We ran r²SCAN ΔSCF on r²SCAN+rVV10 geometries on a surface Ga atom (bonded to 5 O, and to Cl of the adsorbate; 1.8 Å below the adsorbate-free surface's top heavy atom) beside intact adsorbed MoO2Cl2 on amorphous InGaZnO₄ surface at a coverage of 6.9 OH per nm² (θ = 0.86 nm⁻²) (remark: its lab check passed, but had no case like this; one small patch, and a learned potential made the glass; the surface is metastable, as it has a lower form; partly dissociated, with a bond stretched by over 18%; its calibration, in a metal, may not carry over; at best metastable, as a reacted form is lower; a bond of the surface opens) and found that its Ga 2p3/2 binding energy (referenced to the vacuum level of the adsorbate-free surface, calibrated to one measured line) is 1122.48 eV. We ran r²SCAN ΔSCF on r²SCAN+rVV10 geometries on a surface Ga atom (bonded to 3 N and 2 F; 1.8 Å below the surface's top heavy atom; one of 3 alike) of (0001)-oriented GaN with three-quarters of a monolayer of fluorine atoms, referenced to the topmost gallium layer (remark: its lab check passed, but had no case like this; the slab has an unscreened polarization field; its calibration, in a metal, may not carry over) and found that its E_B(Ga 2p3/2) (E_vac = 0, calibrated to one experimental line) is 1124.84 eV. We ran HSE06 ΔSCF on r²SCAN+rVV10 geometries on a Ga atom (bonded to 3 C, and to O of the surface) of intact adsorbed GaMe3 on amorphous Al2O3 with 7.2 F per nm² (coverage 0.90 per nm²) (remark: its lab check passed, but had no case like this; one small patch, and a learned potential made the glass; the surface is metastable, as it has a lower form; its calibration, in a metal, may not carry over; at best metastable, as a reacted form is lower; a bond of the surface opens) and found that its Ga 2p3/2 binding energy (referenced to the vacuum level of the adsorbate-free surface, calibrated to one measured line) is 1124.12 eV. When a surface Ga atom (bonded to 3 As, and to O of the adsorbate; 0.5 Å below the adsorbate-free surface's top heavy atom) beside intact adsorbed acetic acid on clean GaAs(110) (θ = 0.74 nm⁻²) is calculated with r²SCAN ΔSCF on r²SCAN+rVV10 geometries (remark: its lab check passed, but had no case like this; its calibration, in a metal, may not carry over), the Ga 2p3/2 binding energy (referenced to the vacuum level of the adsorbate-free surface, calibrated to one measured line) is 1122.01 eV.